Within r²SCAN, Ba2SnGe in P21/m is found to have a Ba 5d PDOS at EF (states/eV/Ba atom) of 0.29, a Sn 5s PDOS at EF (states/eV/Sn atom) of 0.021, a Sn 5p PDOS at EF (states/eV/Sn atom) of 0.12, a Ge 4s PDOS at EF (states/eV/Ge atom) of 0.024 and a Ge 4p PDOS at EF (states/eV/Ge atom) of 0.13.